Q: What does r2SCAN with semicore states give for an O atom (bonded to 2 Ga and 1 Zn at 1.84 to 2.07 Å) in amorphous InGaZnO4 of low density (4.75 g/cm³) (defect-free, quenched sample 8) (remark: such values missed their lab check; a learned potential made the glass)?
A: The oxygen-17 quadrupolar coupling C_Q is 4.90 MHz.